| Compound | Symmetry | System | Theory | Result |
|---|---|---|---|---|
| cubic ordered Mg₀.₇₅Hg₀.₂₅Te | #215 | at 8 GPa | rev-vdW-DF2 | V/N 29.3 Å³/atom |
| triclinic Sn₅PbC₄Ge₂ | #1 | - | LDA | formation energy per atom 0.80 eV atom⁻¹ |